Calculated properties

With HSE06, we obtain for a C substitutional on O neighboring a Cu interstitial defect in quartz (silicon(IV) oxide) [#154] (charge +1, spin 1, about C1 symmetry, nucleus: O with 2 Si at 1.65 to 1.66 Å and 1 Cu at 2.11 Å, 3.56 Å from the atom with the most spin) (remark: the ground state is unsure; the sign means little, as η is near 1) a ¹⁷O NQCC of -4.73 MHz and a η_EFG of 0.91.